Relaxed structures from a DFT study of these cases:
- a 2-atom Co cluster on bare rutile TiO2(110)
- a single Co adatom on bare rutile TiO2(110)
- a 3-atom Co cluster on bare rutile TiO2(110)
- a 4-atom Co cluster on bare rutile TiO2(110)
- a 5-atom Co cluster on bare rutile TiO2(110)
- a 6-atom Co cluster on bare rutile TiO2(110)

They can include metastable forms and reference structures, such as a clean host or a free molecule. Learned potentials proposed many of the starting structures, and made any amorphous part.

A slab (Co4H12O78Ti36, net moment 6 μB), relaxed in r2SCAN+rVV10 with the first 54 atoms held:
130
Lattice="10.9719 0 0 3.3121 10.4601 0 0 0 28.6" pbc="T T F"
H 0.693 0.504 2
H 3.074 2.247 2
H 5.455 3.991 2
H 7.836 5.734 2
H 10.216 7.477 2
H 12.597 9.221 2
H 6.2 1.511 2.433
O 2.484 1.582 2.391
O 4.865 3.325 2.391
H 8.581 3.255 2.433
H 10.962 4.998 2.433
O 7.245 5.068 2.391
H 2.371 6.741 2.433
O 9.626 6.812 2.391
H 4.751 8.485 2.433
O 12.007 8.555 2.391
H 7.132 10.228 2.433
O 3.415 10.298 2.391
O 6.676 0.872 3.001
O 9.057 2.615 3.001
O 11.438 4.358 3.001
O 2.846 6.102 3.001
O 5.227 7.845 3.001
O 7.608 9.588 3.001
Ti 0 0 4.27
Ti 5.486 0 4.27
O 9.032 0.152 4.27
O 4.321 1.591 4.27
Ti 2.381 1.743 4.27
Ti 7.867 1.743 4.27
O 11.413 1.895 4.27
O 6.701 3.335 4.27
Ti 4.761 3.487 4.27
Ti 10.247 3.487 4.27
O 2.821 3.639 4.27
O 9.082 5.078 4.27
Ti 1.656 5.23 4.27
Ti 7.142 5.23 4.27
O 5.202 5.382 4.27
O 11.463 6.822 4.27
Ti 4.037 6.973 4.27
Ti 9.523 6.973 4.27
O 7.583 7.125 4.27
O 2.871 8.565 4.27
Ti 6.417 8.717 4.27
Ti 11.903 8.717 4.27
O 9.964 8.869 4.27
O 5.252 10.308 4.27
O 6.676 0.872 5.538
O 9.057 2.615 5.538
O 11.438 4.358 5.538
O 2.846 6.102 5.538
O 5.227 7.845 5.538
O 7.608 9.588 5.538
O 2.401 1.732 6.295
O 4.788 3.481 6.302
O 7.163 5.217 6.309
O 9.538 6.955 6.299
O 11.931 8.703 6.292
O 3.336 10.446 6.289
Ti 3.568 2.62 7.44
Ti 10.751 7.831 7.435
Ti 1.199 0.836 7.495
Ti 5.981 4.336 7.473
Ti 8.348 6.099 7.476
O 7.194 7.672 7.543
O 9.575 9.424 7.548
Ti 13.131 9.604 7.491
O 8.622 0.7 7.57
Ti 6.679 0.859 7.648
O 4.736 1.015 7.564
O 11.01 2.447 7.551
Ti 9.085 2.611 7.592
O 7.12 2.767 7.562
O 2.429 4.194 7.567
O 9.507 4.508 7.563
O 4.809 5.933 7.552
O 11.885 6.244 7.581
Ti 5.235 7.812 7.589
O 3.308 7.993 7.573
Ti 7.632 9.585 7.585
O 5.695 9.738 7.578
Ti 11.449 4.345 7.681
Ti 2.859 6.097 7.699
O 2.402 1.774 8.824
O 11.908 8.673 8.815
O 3.332 10.457 8.801
O 4.782 3.488 8.855
O 7.158 5.226 8.866
O 9.531 6.962 8.851
O 9.056 2.65 9.538
O 6.63 0.896 9.579
O 11.438 4.322 9.58
O 2.881 6.096 9.582
O 5.273 7.777 9.551
O 7.696 9.535 9.566
Ti 2.478 1.748 10.611
Ti 4.774 3.502 10.644
Ti 9.543 6.946 10.642
Ti 11.847 8.669 10.601
Ti 10.963 0.007 10.7
O 9.001 0.11 10.715
Ti 7.164 5.233 10.66
Ti 6.508 8.672 10.712
O 5.323 10.327 10.72
Ti 7.854 1.819 10.779
O 4.372 1.642 11.02
O 11.543 1.896 11.036
O 6.716 3.365 11.024
Ti 10.279 3.535 11.009
O 2.89 3.626 10.985
O 11.439 6.806 10.973
Ti 4.074 6.933 11.027
O 7.593 7.084 11.028
O 2.792 8.54 10.984
O 9.958 8.804 11.022
Ti 5.536 -0.001 11.133
O 9.052 5.072 11.052
Ti 1.689 5.228 11.052
O 5.266 5.364 11.059
O 9.208 2.386 12.1
O 11.464 4.327 12.132
O 2.862 6.125 12.134
O 5.073 8.075 12.142
O 7.479 9.692 12.144
O 6.883 0.746 12.157
Co 8.881 0.431 12.707
Co 5.57 9.987 12.72
Co 11.206 1.127 12.85
Co 3.287 9.255 12.775

A slab (Co4H12O78Ti36, net moment 7.8 μB), relaxed in r2SCAN+rVV10 with the first 54 atoms held:
130
Lattice="10.9719 0 0 3.3121 10.4601 0 0 0 28.6" pbc="T T F"
H 0.693 0.504 2
H 3.074 2.247 2
H 5.455 3.991 2
H 7.836 5.734 2
H 10.216 7.477 2
H 12.597 9.221 2
H 6.2 1.511 2.433
O 2.484 1.582 2.391
O 4.865 3.325 2.391
H 8.581 3.255 2.433
H 10.962 4.998 2.433
O 7.245 5.068 2.391
H 2.371 6.741 2.433
O 9.626 6.812 2.391
H 4.751 8.485 2.433
O 12.007 8.555 2.391
H 7.132 10.228 2.433
O 3.415 10.298 2.391
O 6.676 0.872 3.001
O 9.057 2.615 3.001
O 11.438 4.358 3.001
O 2.846 6.102 3.001
O 5.227 7.845 3.001
O 7.608 9.588 3.001
Ti 0 0 4.27
Ti 5.486 0 4.27
O 9.032 0.152 4.27
O 4.321 1.591 4.27
Ti 2.381 1.743 4.27
Ti 7.867 1.743 4.27
O 11.413 1.895 4.27
O 6.701 3.335 4.27
Ti 4.761 3.487 4.27
Ti 10.247 3.487 4.27
O 2.821 3.639 4.27
O 9.082 5.078 4.27
Ti 1.656 5.23 4.27
Ti 7.142 5.23 4.27
O 5.202 5.382 4.27
O 11.463 6.822 4.27
Ti 4.037 6.973 4.27
Ti 9.523 6.973 4.27
O 7.583 7.125 4.27
O 2.871 8.565 4.27
Ti 6.417 8.717 4.27
Ti 11.903 8.717 4.27
O 9.964 8.869 4.27
O 5.252 10.308 4.27
O 6.676 0.872 5.538
O 9.057 2.615 5.538
O 11.438 4.358 5.538
O 2.846 6.102 5.538
O 5.227 7.845 5.538
O 7.608 9.588 5.538
O 2.405 1.739 6.302
O 4.796 3.486 6.302
O 7.152 5.21 6.302
O 9.534 6.962 6.299
O 11.922 8.711 6.304
O 3.33 10.451 6.306
Ti 1.223 0.885 7.446
Ti 10.694 7.836 7.43
Ti 3.639 2.634 7.458
Ti 8.31 6.043 7.492
O 7.177 7.679 7.549
O 3.289 8.004 7.547
Ti 13.122 9.565 7.463
O 5.676 9.743 7.545
O 8.636 0.7 7.556
O 4.741 1.013 7.575
O 11.022 2.443 7.55
Ti 9.07 2.587 7.636
O 7.131 2.757 7.576
O 2.432 4.197 7.554
Ti 5.983 4.364 7.563
Ti 11.452 4.355 7.624
O 9.519 4.512 7.569
O 4.797 5.941 7.574
Ti 2.846 6.092 7.618
O 11.878 6.253 7.552
Ti 5.258 7.841 7.562
O 9.566 9.418 7.561
Ti 6.696 0.867 7.669
Ti 7.618 9.585 7.669
O 4.775 3.448 8.829
O 7.179 5.231 8.825
O 9.538 6.995 8.84
O 2.389 1.718 8.853
O 11.921 8.716 8.864
O 3.331 10.45 8.864
O 9.087 2.575 9.543
O 11.486 4.334 9.546
O 2.794 6.145 9.545
O 5.223 7.913 9.523
O 6.709 0.841 9.568
O 7.605 9.555 9.57
Ti 2.4 1.7 10.629
Ti 9.573 6.997 10.613
Ti 11.915 8.73 10.639
Ti 3.334 10.448 10.64
Ti 4.675 3.475 10.693
O 5.156 5.364 10.678
Ti 4.06 7.061 10.722
Ti 7.165 5.169 10.778
O 6.63 3.284 10.947
Ti 10.369 3.471 10.877
O 9.181 5.133 10.897
Ti 5.549 0.032 11.033
O 9.097 0.12 11.03
O 4.28 1.592 10.963
Ti 7.935 1.722 10.98
O 11.445 1.833 10.994
O 2.792 3.558 10.96
O 11.481 6.879 11.017
O 2.872 8.593 10.998
Ti 6.488 8.776 11.005
O 10.034 8.856 10.99
O 5.223 10.311 11.035
Ti 1.677 5.264 11.054
O 7.705 7.135 11.07
O 6.697 0.92 12.114
O 9.015 2.755 12.105
O 11.412 4.379 12.098
O 2.978 6 12.115
O 5.343 7.638 12.089
O 7.635 9.597 12.116
Co 4.743 5.468 12.713
Co 6.869 6.371 12.749
Co 6.45 3.952 12.824
Co 8.711 4.612 12.816

A slab (Co4H12O78Ti36, net moment 7.1 μB), relaxed in r2SCAN+rVV10 with the first 54 atoms held:
130
Lattice="10.9719 0 0 3.3121 10.4601 0 0 0 28.6" pbc="T T F"
H 0.693 0.504 2
H 3.074 2.247 2
H 5.455 3.991 2
H 7.836 5.734 2
H 10.216 7.477 2
H 12.597 9.221 2
H 6.2 1.511 2.433
O 2.484 1.582 2.391
O 4.865 3.325 2.391
H 8.581 3.255 2.433
H 10.962 4.998 2.433
O 7.245 5.068 2.391
H 2.371 6.741 2.433
O 9.626 6.812 2.391
H 4.751 8.485 2.433
O 12.007 8.555 2.391
H 7.132 10.228 2.433
O 3.415 10.298 2.391
O 6.676 0.872 3.001
O 9.057 2.615 3.001
O 11.438 4.358 3.001
O 2.846 6.102 3.001
O 5.227 7.845 3.001
O 7.608 9.588 3.001
Ti 0 0 4.27
Ti 5.486 0 4.27
O 9.032 0.152 4.27
O 4.321 1.591 4.27
Ti 2.381 1.743 4.27
Ti 7.867 1.743 4.27
O 11.413 1.895 4.27
O 6.701 3.335 4.27
Ti 4.761 3.487 4.27
Ti 10.247 3.487 4.27
O 2.821 3.639 4.27
O 9.082 5.078 4.27
Ti 1.656 5.23 4.27
Ti 7.142 5.23 4.27
O 5.202 5.382 4.27
O 11.463 6.822 4.27
Ti 4.037 6.973 4.27
Ti 9.523 6.973 4.27
O 7.583 7.125 4.27
O 2.871 8.565 4.27
Ti 6.417 8.717 4.27
Ti 11.903 8.717 4.27
O 9.964 8.869 4.27
O 5.252 10.308 4.27
O 6.676 0.872 5.538
O 9.057 2.615 5.538
O 11.438 4.358 5.538
O 2.846 6.102 5.538
O 5.227 7.845 5.538
O 7.608 9.588 5.538
O 2.402 1.736 6.296
O 4.782 3.475 6.292
O 7.161 5.213 6.296
O 9.551 6.966 6.303
O 11.923 8.705 6.313
O 3.324 10.443 6.303
Ti 1.209 0.888 7.435
Ti 8.35 6.069 7.435
O 8.64 0.695 7.549
Ti 3.622 2.611 7.494
Ti 5.937 4.348 7.495
O 7.183 7.665 7.547
Ti 10.728 7.838 7.474
O 9.572 9.407 7.545
Ti 13.113 9.58 7.473
Ti 6.704 0.867 7.572
O 4.737 1.013 7.58
O 11.014 2.439 7.565
O 7.119 2.761 7.569
O 2.433 4.193 7.555
O 9.51 4.515 7.577
O 4.814 5.942 7.568
Ti 2.845 6.089 7.572
O 11.883 6.259 7.561
Ti 5.243 7.854 7.599
O 3.291 8.008 7.558
Ti 7.62 9.561 7.596
O 5.68 9.75 7.56
Ti 9.064 2.611 7.677
Ti 11.459 4.342 7.675
O 2.356 1.74 8.82
O 4.775 3.481 8.801
O 7.194 5.223 8.82
O 9.546 6.971 8.858
O 11.917 8.71 8.87
O 3.317 10.45 8.858
O 6.74 0.813 9.541
O 2.818 6.132 9.54
O 9.057 2.588 9.576
O 11.474 4.356 9.576
O 5.224 7.909 9.57
O 7.646 9.497 9.57
Ti 10.969 0.001 10.643
Ti 2.351 1.667 10.605
Ti 7.205 5.284 10.605
Ti 9.558 6.952 10.642
O 4.293 1.544 10.711
Ti 4.778 3.476 10.7
O 5.263 5.406 10.713
Ti 4.011 7.03 10.73
Ti 11.919 8.706 10.662
Ti 8.854 10.379 10.727
Ti 7.924 1.715 11.011
O 11.421 1.838 10.981
O 6.761 3.421 10.999
O 2.795 3.529 11.006
Ti 10.264 3.475 11.036
O 9.108 5.112 10.974
Ti 12.603 5.234 11.01
O 7.664 7.119 11.023
O 2.852 8.566 11.023
O 10.016 8.845 11.028
O 5.204 10.29 11.017
O 9.046 0.09 11.061
O 11.482 6.86 11.055
Ti 6.433 8.704 11.126
O 6.517 1.084 12.115
O 9.051 2.618 12.123
O 11.475 4.335 12.123
O 3.038 5.87 12.113
O 5.303 7.639 12.145
O 7.563 9.771 12.145
Co 4.546 1.255 12.709
Co 5.01 5.69 12.709
Co 5.929 3.226 12.804
Co 3.631 3.716 12.809

A slab (Co4H12O78Ti36, net moment 6.9 μB), relaxed in r2SCAN+rVV10 with the first 54 atoms held:
130
Lattice="10.9719 0 0 3.3121 10.4601 0 0 0 28.6" pbc="T T F"
H 0.693 0.504 2
H 3.074 2.247 2
H 5.455 3.991 2
H 7.836 5.734 2
H 10.216 7.477 2
H 12.597 9.221 2
H 6.2 1.511 2.433
O 2.484 1.582 2.391
O 4.865 3.325 2.391
H 8.581 3.255 2.433
H 10.962 4.998 2.433
O 7.245 5.068 2.391
H 2.371 6.741 2.433
O 9.626 6.812 2.391
H 4.751 8.485 2.433
O 12.007 8.555 2.391
H 7.132 10.228 2.433
O 3.415 10.298 2.391
O 6.676 0.872 3.001
O 9.057 2.615 3.001
O 11.438 4.358 3.001
O 2.846 6.102 3.001
O 5.227 7.845 3.001
O 7.608 9.588 3.001
Ti 0 0 4.27
Ti 5.486 0 4.27
O 9.032 0.152 4.27
O 4.321 1.591 4.27
Ti 2.381 1.743 4.27
Ti 7.867 1.743 4.27
O 11.413 1.895 4.27
O 6.701 3.335 4.27
Ti 4.761 3.487 4.27
Ti 10.247 3.487 4.27
O 2.821 3.639 4.27
O 9.082 5.078 4.27
Ti 1.656 5.23 4.27
Ti 7.142 5.23 4.27
O 5.202 5.382 4.27
O 11.463 6.822 4.27
Ti 4.037 6.973 4.27
Ti 9.523 6.973 4.27
O 7.583 7.125 4.27
O 2.871 8.565 4.27
Ti 6.417 8.717 4.27
Ti 11.903 8.717 4.27
O 9.964 8.869 4.27
O 5.252 10.308 4.27
O 6.676 0.872 5.538
O 9.057 2.615 5.538
O 11.438 4.358 5.538
O 2.846 6.102 5.538
O 5.227 7.845 5.538
O 7.608 9.588 5.538
O 2.411 1.721 6.303
O 4.8 3.473 6.309
O 7.166 5.211 6.313
O 9.539 6.943 6.309
O 11.93 8.692 6.303
O 3.342 10.436 6.308
Ti 3.603 2.613 7.448
Ti 10.72 7.825 7.447
O 8.649 0.686 7.524
Ti 1.219 0.855 7.464
O 11.028 2.429 7.524
Ti 9.075 2.599 7.534
O 2.435 4.18 7.531
Ti 5.984 4.367 7.502
Ti 8.329 6.084 7.501
O 9.574 9.407 7.532
Ti 13.117 9.567 7.463
Ti 6.689 0.849 7.597
O 4.752 1.029 7.583
O 7.124 2.763 7.579
Ti 11.464 4.346 7.597
O 9.51 4.51 7.579
O 4.806 5.923 7.554
O 11.878 6.248 7.582
O 7.196 7.673 7.553
O 3.29 7.994 7.581
O 5.679 9.744 7.582
Ti 2.864 6.086 7.659
Ti 5.245 7.829 7.674
Ti 7.626 9.573 7.659
O 2.4 1.74 8.848
O 11.913 8.707 8.848
O 4.744 3.507 8.854
O 7.144 5.241 8.859
O 9.52 7.005 8.855
O 3.334 10.443 8.853
O 6.732 0.779 9.542
O 9.114 2.548 9.489
O 11.52 4.284 9.541
O 2.873 6.065 9.576
O 5.262 7.808 9.56
O 7.644 9.559 9.576
Ti 2.433 1.718 10.631
Ti 4.711 3.496 10.639
Ti 9.538 7.032 10.638
Ti 11.924 8.668 10.63
Ti 3.378 10.382 10.638
Ti 7.28 5.051 10.707
Ti 7.964 1.588 10.768
Ti 10.377 3.355 10.768
O 6.683 3.26 10.861
O 9.169 5.082 10.861
O 9.117 0.073 11.004
O 4.331 1.621 10.975
O 11.472 1.798 11.005
O 2.822 3.577 11.041
O 11.44 6.83 10.973
Ti 4.003 6.937 10.967
O 2.881 8.559 10.989
Ti 6.472 8.747 10.967
O 10.034 8.855 11.037
O 5.264 10.304 10.991
Ti 5.522 0.021 11.068
Ti 12.608 5.209 11.068
O 5.262 5.309 11.091
O 7.645 7.054 11.092
O 9.072 2.605 12.042
O 6.696 1.008 12.136
O 11.311 4.39 12.135
O 2.849 6.081 12.108
O 5.253 7.821 12.129
O 7.638 9.586 12.108
Co 6.37 6.295 12.535
Co 7.243 2.877 12.797
Co 9.365 4.431 12.797
Co 7.4 4.889 13.999

A slab (Co4H12O78Ti36, net moment 6.5 μB), relaxed in r2SCAN+rVV10 with the first 54 atoms held:
130
Lattice="10.9719 0 0 3.3121 10.4601 0 0 0 28.6" pbc="T T F"
H 0.693 0.504 2
H 3.074 2.247 2
H 5.455 3.991 2
H 7.836 5.734 2
H 10.216 7.477 2
H 12.597 9.221 2
H 6.2 1.511 2.433
O 2.484 1.582 2.391
O 4.865 3.325 2.391
H 8.581 3.255 2.433
H 10.962 4.998 2.433
O 7.245 5.068 2.391
H 2.371 6.741 2.433
O 9.626 6.812 2.391
H 4.751 8.485 2.433
O 12.007 8.555 2.391
H 7.132 10.228 2.433
O 3.415 10.298 2.391
O 6.676 0.872 3.001
O 9.057 2.615 3.001
O 11.438 4.358 3.001
O 2.846 6.102 3.001
O 5.227 7.845 3.001
O 7.608 9.588 3.001
Ti 0 0 4.27
Ti 5.486 0 4.27
O 9.032 0.152 4.27
O 4.321 1.591 4.27
Ti 2.381 1.743 4.27
Ti 7.867 1.743 4.27
O 11.413 1.895 4.27
O 6.701 3.335 4.27
Ti 4.761 3.487 4.27
Ti 10.247 3.487 4.27
O 2.821 3.639 4.27
O 9.082 5.078 4.27
Ti 1.656 5.23 4.27
Ti 7.142 5.23 4.27
O 5.202 5.382 4.27
O 11.463 6.822 4.27
Ti 4.037 6.973 4.27
Ti 9.523 6.973 4.27
O 7.583 7.125 4.27
O 2.871 8.565 4.27
Ti 6.417 8.717 4.27
Ti 11.903 8.717 4.27
O 9.964 8.869 4.27
O 5.252 10.308 4.27
O 6.676 0.872 5.538
O 9.057 2.615 5.538
O 11.438 4.358 5.538
O 2.846 6.102 5.538
O 5.227 7.845 5.538
O 7.608 9.588 5.538
O 0.016 0.002 6.3
O 2.401 1.749 6.299
O 4.761 3.477 6.294
O 7.155 5.231 6.303
O 9.535 6.97 6.311
O 11.914 8.713 6.307
Ti 13.131 9.599 7.44
Ti 1.251 0.894 7.477
O 7.123 2.771 7.534
Ti 5.92 4.329 7.454
O 9.493 4.522 7.54
Ti 8.332 6.081 7.454
O 11.87 6.271 7.541
Ti 10.726 7.845 7.465
O 3.291 8.018 7.54
O 9.575 9.416 7.541
O 8.642 0.705 7.553
Ti 6.692 0.875 7.592
O 4.742 1.021 7.564
O 11.008 2.45 7.571
Ti 3.581 2.601 7.554
Ti 9.065 2.615 7.65
O 2.422 4.2 7.584
Ti 11.443 4.354 7.616
O 4.806 5.936 7.576
Ti 2.85 6.111 7.623
O 7.184 7.664 7.564
Ti 7.621 9.573 7.624
O 5.675 9.744 7.559
Ti 5.236 7.843 7.673
O 2.376 1.716 8.817
O 4.821 3.472 8.804
O 3.306 10.436 8.842
O 7.196 5.199 8.858
O 9.535 6.98 8.869
O 11.91 8.716 8.863
O 6.718 0.857 9.524
O 11.374 4.416 9.529
O 2.811 6.2 9.524
O 7.656 9.536 9.537
O 9.025 2.645 9.564
O 5.224 7.872 9.568
O 2.789 3.662 10.637
Ti 7.194 5.25 10.634
Ti 9.511 7.007 10.648
Ti 11.902 8.735 10.642
Ti 3.317 10.427 10.62
O 4.294 1.596 10.738
Ti 2.309 1.764 10.719
Ti 4.732 3.595 10.675
Ti 5.536 0.013 10.803
Ti 12.57 5.319 10.832
O 11.367 1.829 10.926
O 5.285 5.42 10.852
O 5.176 10.314 10.928
O 9.035 0.117 11.003
Ti 7.967 1.756 10.973
Ti 10.286 3.517 11.029
O 9.107 5.156 11.035
O 11.432 6.884 11.037
Ti 4.043 6.971 11.014
O 7.62 7.12 11.011
O 2.814 8.576 11.036
Ti 6.399 8.72 11.003
O 9.985 8.868 11.016
O 6.707 3.436 11.152
O 6.588 1.023 12.079
O 9.082 2.631 12.104
O 11.618 4.257 12.061
O 2.963 5.841 12.06
O 5.228 7.848 12.096
O 7.512 9.793 12.096
Co 3.079 3.695 12.568
Co 3.861 1.169 12.654
Co 5.704 2.687 12.78
Co 4.05 2.679 14.338

A slab (Co4H12O78Ti36, net moment 6.8 μB), relaxed in PBEsol with the first 54 atoms held:
130
Lattice="10.9719 0 0 3.3121 10.4601 0 0 0 28.6" pbc="T T F"
H 0.693 0.504 2
H 3.074 2.247 2
H 5.455 3.991 2
H 7.836 5.734 2
H 10.216 7.477 2
H 12.597 9.221 2
H 6.2 1.511 2.433
O 2.484 1.582 2.391
O 4.865 3.325 2.391
H 8.581 3.255 2.433
H 10.962 4.998 2.433
O 7.245 5.068 2.391
H 2.371 6.741 2.433
O 9.626 6.812 2.391
H 4.751 8.485 2.433
O 12.007 8.555 2.391
H 7.132 10.228 2.433
O 3.415 10.298 2.391
O 6.676 0.872 3.001
O 9.057 2.615 3.001
O 11.438 4.358 3.001
O 2.846 6.102 3.001
O 5.227 7.845 3.001
O 7.608 9.588 3.001
Ti 0 0 4.27
Ti 5.486 0 4.27
O 9.032 0.152 4.27
O 4.321 1.591 4.27
Ti 2.381 1.743 4.27
Ti 7.867 1.743 4.27
O 11.413 1.895 4.27
O 6.701 3.335 4.27
Ti 4.761 3.487 4.27
Ti 10.247 3.487 4.27
O 2.821 3.639 4.27
O 9.082 5.078 4.27
Ti 1.656 5.23 4.27
Ti 7.142 5.23 4.27
O 5.202 5.382 4.27
O 11.463 6.822 4.27
Ti 4.037 6.973 4.27
Ti 9.523 6.973 4.27
O 7.583 7.125 4.27
O 2.871 8.565 4.27
Ti 6.417 8.717 4.27
Ti 11.903 8.717 4.27
O 9.964 8.869 4.27
O 5.252 10.308 4.27
O 6.676 0.872 5.538
O 9.057 2.615 5.538
O 11.438 4.358 5.538
O 2.846 6.102 5.538
O 5.227 7.845 5.538
O 7.608 9.588 5.538
O 2.401 1.734 6.296
O 4.784 3.473 6.287
O 7.167 5.211 6.296
O 9.549 6.963 6.31
O 11.925 8.703 6.318
O 3.332 10.442 6.31
Ti 1.227 0.904 7.444
Ti 8.333 6.056 7.445
O 8.644 0.695 7.542
Ti 3.634 2.614 7.507
Ti 5.924 4.35 7.508
O 7.181 7.665 7.546
Ti 10.723 7.832 7.467
O 9.575 9.405 7.543
Ti 13.117 9.593 7.467
Ti 6.703 0.867 7.593
O 4.74 1.008 7.58
O 11.015 2.438 7.562
O 7.124 2.758 7.568
O 2.431 4.194 7.552
O 9.512 4.514 7.576
O 4.814 5.945 7.567
Ti 2.844 6.094 7.593
O 11.882 6.257 7.556
Ti 5.237 7.861 7.612
O 3.292 8.008 7.557
Ti 7.624 9.554 7.612
O 5.686 9.749 7.56
Ti 9.059 2.616 7.672
Ti 11.465 4.34 7.672
O 2.364 1.729 8.823
O 4.777 3.48 8.772
O 7.191 5.23 8.823
O 9.555 6.976 8.864
O 11.919 8.709 8.875
O 3.311 10.443 8.865
O 6.754 0.807 9.532
O 2.808 6.136 9.533
O 9.057 2.585 9.563
O 11.476 4.358 9.563
O 5.226 7.918 9.563
O 7.648 9.486 9.564
Ti 10.955 0.002 10.645
O 4.305 1.535 10.65
Ti 2.367 1.648 10.632
Ti 7.192 5.301 10.632
Ti 9.575 6.948 10.645
Ti 4.779 3.474 10.717
O 5.255 5.413 10.653
Ti 11.921 8.705 10.657
Ti 4.019 7.024 10.759
Ti 8.852 10.384 10.758
Ti 7.92 1.732 10.996
O 11.412 1.821 10.968
O 6.818 3.45 10.979
O 2.742 3.498 10.983
Ti 10.266 3.475 11.021
O 9.12 5.127 10.962
Ti 12.612 5.217 10.997
O 7.698 7.136 11.029
O 2.849 8.566 11.033
O 10.023 8.842 11.038
O 5.174 10.271 11.023
O 9.044 0.088 11.057
O 11.488 6.859 11.052
Ti 6.436 8.704 11.102
O 6.488 1.121 12.098
O 9.072 2.604 12.103
O 11.458 4.346 12.104
O 3.071 5.827 12.099
O 5.334 7.601 12.127
O 7.536 9.808 12.127
Co 4.507 1.325 12.603
Co 5.051 5.623 12.606
Co 5.897 3.269 12.697
Co 3.664 3.677 12.7

A slab (Co4H12O78Ti36, net moment 6.6 μB), relaxed in rev-vdW-DF2 with the first 54 atoms held:
130
Lattice="10.9719 0 0 3.3121 10.4601 0 0 0 28.6" pbc="T T F"
H 0.693 0.504 2
H 3.074 2.247 2
H 5.455 3.991 2
H 7.836 5.734 2
H 10.216 7.477 2
H 12.597 9.221 2
H 6.2 1.511 2.433
O 2.484 1.582 2.391
O 4.865 3.325 2.391
H 8.581 3.255 2.433
H 10.962 4.998 2.433
O 7.245 5.068 2.391
H 2.371 6.741 2.433
O 9.626 6.812 2.391
H 4.751 8.485 2.433
O 12.007 8.555 2.391
H 7.132 10.228 2.433
O 3.415 10.298 2.391
O 6.676 0.872 3.001
O 9.057 2.615 3.001
O 11.438 4.358 3.001
O 2.846 6.102 3.001
O 5.227 7.845 3.001
O 7.608 9.588 3.001
Ti 0 0 4.27
Ti 5.486 0 4.27
O 9.032 0.152 4.27
O 4.321 1.591 4.27
Ti 2.381 1.743 4.27
Ti 7.867 1.743 4.27
O 11.413 1.895 4.27
O 6.701 3.335 4.27
Ti 4.761 3.487 4.27
Ti 10.247 3.487 4.27
O 2.821 3.639 4.27
O 9.082 5.078 4.27
Ti 1.656 5.23 4.27
Ti 7.142 5.23 4.27
O 5.202 5.382 4.27
O 11.463 6.822 4.27
Ti 4.037 6.973 4.27
Ti 9.523 6.973 4.27
O 7.583 7.125 4.27
O 2.871 8.565 4.27
Ti 6.417 8.717 4.27
Ti 11.903 8.717 4.27
O 9.964 8.869 4.27
O 5.252 10.308 4.27
O 6.676 0.872 5.538
O 9.057 2.615 5.538
O 11.438 4.358 5.538
O 2.846 6.102 5.538
O 5.227 7.845 5.538
O 7.608 9.588 5.538
O 2.413 1.739 6.313
O 4.776 3.466 6.314
O 7.164 5.21 6.316
O 9.549 6.955 6.322
O 11.926 8.698 6.324
O 3.337 10.443 6.316
Ti 1.242 0.896 7.465
Ti 5.923 4.328 7.516
Ti 8.335 6.066 7.462
Ti 10.732 7.829 7.489
O 9.581 9.405 7.547
Ti 13.13 9.583 7.476
O 8.645 0.693 7.558
Ti 6.707 0.862 7.589
O 4.747 1.015 7.6
O 11.017 2.439 7.579
Ti 3.619 2.614 7.566
O 7.124 2.76 7.586
O 2.427 4.186 7.581
O 9.505 4.513 7.598
O 4.816 5.935 7.575
O 11.882 6.258 7.591
O 7.192 7.661 7.565
O 3.291 8.005 7.592
Ti 7.624 9.562 7.639
O 5.682 9.746 7.592
Ti 9.069 2.609 7.713
Ti 11.458 4.343 7.693
Ti 2.859 6.088 7.677
Ti 5.244 7.84 7.682
O 2.369 1.733 8.858
O 4.788 3.496 8.855
O 7.177 5.217 8.877
O 9.545 6.974 8.9
O 11.911 8.712 8.898
O 14.27 10.455 8.882
O 6.75 0.812 9.559
O 9.059 2.594 9.604
O 11.458 4.362 9.604
O 2.853 6.096 9.583
O 5.249 7.848 9.589
O 7.675 9.505 9.575
O 4.305 1.528 10.745
Ti 2.354 1.624 10.697
Ti 7.207 5.239 10.665
Ti 9.555 6.954 10.688
Ti 11.919 8.708 10.688
Ti 14.261 10.452 10.668
Ti 4.712 3.5 10.8
Ti 8.906 10.41 10.787
O 11.416 1.819 11.025
O 2.743 3.532 11.022
O 9.118 5.118 11.036
Ti 12.62 5.251 11.019
O 5.311 5.434 10.978
Ti 4.068 7.034 10.974
O 5.182 10.261 10.971
O 9.04 0.094 11.085
Ti 7.947 1.751 11.061
O 6.763 3.413 11.102
Ti 10.301 3.489 11.091
O 11.48 6.856 11.081
O 7.666 7.103 11.077
O 2.84 8.571 11.05
Ti 6.459 8.688 11.096
O 10.01 8.833 11.081
O 6.556 1.026 12.148
O 9.09 2.605 12.178
O 11.494 4.338 12.174
O 3.005 5.946 12.173
O 5.256 7.816 12.166
O 7.551 9.73 12.172
Co 4.217 1.105 12.744
Co 5.742 2.85 12.76
Co 3.378 3.178 12.894
Co 4.658 5.045 12.882
